Simulation summary

[PBEsol] GeSiAs2O [Cc] (remark: doubtful): static dielectric constant ε0 = 14.6
[LDA] KHF2 [I4/mcm], uniaxial strain ε = -0.75% along [100]: static dielectric constant ε0 = 5.2
[PBE] ZnO (remark: doubtful): static dielectric constant ε0 = 11.1; vs expt.: static permittivity = 9 (300 K, bulk)
[PBE] hexagonal CsMgCl3 [P63/mmc], -3.6% biaxial strain in the (0001) plane, other dimensions held: static dielectric constant ε0 = 7.5
[PBEsol] KSe [P-62m] (remark: doubtful): static dielectric constant ε0 = 6.3
[r2SCAN] layered hexagonal AlN [P63/mmc], (10-10) biaxial strain, ε = -0.75%: static dielectric constant ε0 = 16.8; vs expt.: unstrained AlN (phase not stated): static permittivity = 8.5 (ceramic, liquid-phase sintered)
[PBE] K2CdSe2O6 [R-3m]: static dielectric constant ε0 = 11.0
[PBEsol] SrTiO3 [Pm-3m], under 20 GPa pressure (remark: doubtful): static dielectric constant ε0 = 102.1; vs expt.: SrTiO3 (Pm-3m) at ambient pressure: static permittivity = 300 (microwave)
[PBEsol] ordered Hf0.5Zr0.5O2 [Cmmm]: static dielectric constant ε0 = 30.3; vs expt.: Hf0.5Zr0.5O2 (alloy, Pca21): static permittivity = 33.66 (at 100 kHz, 12 nm ALD ferroelectric film between TiN electrodes, annealed at 500 °C, from butterfly-shaped voltage sweep, capacitance-voltage)
[PBEsol] B1 SrO, uniaxial strain ε = +2% along [001]: static dielectric constant ε0 = 21.5; vs expt.: unstrained SrO (Fm-3m): static permittivity = 13.3 (273 K, at 2 MHz)
[PBEsol] ZnSe, (001) biaxial strain, ε = +3.6% (remark: doubtful): static dielectric constant ε0 = 11.0; vs expt.: unstrained ZnSe (F-43m): static permittivity = 9.1 (clamped)
[PBE] HgBe3S4 [P3m1] (remark: doubtful): static dielectric constant ε0 = 10.7